First-principles data

- monoclinic MgAgAlSe₃ in Cm, no. 8, Cm-ordered, unlike-pair fraction 57%: SevenNet-l3i5+D3(BJ) (machine-learned potential) energy measured from that of the Cm ordering with an unlike-pair fraction of 71% 59.27 meV atom⁻¹
- InAlBSb3 in Cc: r2SCAN (remark: doubtful: it includes the strain energy of another functional's geometry) energy measured from that of the Cm ordering with an unlike-pair fraction of 71% 1.112 meV atom⁻¹